Calculated properties

| formula | symmetry | case | experiment | theory | remark | result |
|---|---|---|---|---|---|---|
| wurtzite beryllium sulphide | - | - | BeS (F-43m): band gap = 5.5 eV | HSE06 | - | calculated electronic band gap 4.7 eV |
| Cs2GeCl5I | I4mm, tetragonal | +1.5% (110) biaxial strain | - | PBEsol | - | strain energy Es 0.727 meV/atom; average in-plane stress (tensile positive) 0.233 GPa |
| Sn4O (tin oxide) | Pm-3m, cubic | - | - | HSE06 | - | density of states N(E) averaged over approximately EF ± 0.2 eV 0.296 states/eV per atom; Hill shear modulus 15.17 GPa; VRH Young's modulus 42.16 GPa; elastic constant C11 99.50 GPa; elastic constant C12 45.81 GPa; elastic constant C44 10.15 GPa |
| BiSn3Al2Au4Sb2 | I-42m, tetragonal | - | - | MACE-MPA-0 (machine-learned potential) | - | Hill shear modulus 7.65 GPa; VRH Young's modulus 22.11 GPa; elastic constant C11 95.01 GPa; elastic constant C12 53.75 GPa; elastic constant C13 55.37 GPa; elastic constant C33 89.24 GPa |
| ZrTiNi2Ge4 (zirconium titanium nickel germanide) | P4mm, tetragonal | under an applied pressure of 20 GPa | - | HISS | - | average volume per atom 13 Å^3/atom |
| intermetallic MgLaZn2Ga | I-4m2, tetragonal | - | - | rSCAN | - | density of states N(E) averaged over approximately EF ± 0.2 eV 0.500 states/eV per atom |
| intermetallic Ni4AgAl5 | P4/mmm, tetragonal | - | - | PET-OMat-S (machine-learned potential) | - | Hill shear modulus 57.48 GPa; VRH Young's modulus 151.6 GPa; elastic constant C11 188.0 GPa; elastic constant C12 116.7 GPa; elastic constant C13 120.1 GPa; elastic constant C33 167.9 GPa |
| MgCdTe2 (magnesium cadmium telluride) | Amm2, orthorhombic | - | - | rSCAN | doubtful: it includes the strain energy of another functional's geometry | formation energy -0.7 eV atom⁻¹ |
| Mg2LaZnP3 | P63/mmc | - | - | HSE06 | - | formation energy -1.0 eV atom⁻¹ |
| CsBrF2 | R-3m, rhombohedral | +1.5% (0001) biaxial strain | - | AM05 | - | calculated Eg (direct) 3.262 eV |
| intermetallic Ti4Al | I4/m, tetragonal | - | - | PBEsol+DMFT | - | largest lasting magnetic moment of any d shell in the paramagnetic regime 0.255 Bohr magnetons; max. d-shell μ_inst 1.676 Bohr magnetons; quasi-particle mass in units of the bare band mass 1.296 |
| intermetallic In3Sn | Pmmn, orthorhombic | - | - | PET-OMAD-S (machine-learned potential) | doubtful: it relaxed to a cell whose proportions differ from the given one's by over 8% | compression modulus 43 GPa |
| Ni4Se3O | I-42m | - | - | HSE06 | - | average volume per atom 16 Å^3/atom |
| In2BiSbS2 | Cm | -2% uniaxial strain along [010] | - | SevenNet-0+D3(BJ) (machine-learned potential) | - | strain energy Es 0.638 meV/atom; uniaxial tensile stress (negative in compression) -0.395 GPa |
| Ag2SiS3 | Cmc2_1, orthorhombic | - | - | PET-OMat-S (machine-learned potential) | - | compression modulus 53 GPa |
| CaY2InS (calcium yttrium indium sulfide) | P4/mmm, tetragonal | - | - | SevenNet-0 (machine-learned potential) | - | compression modulus 69 GPa |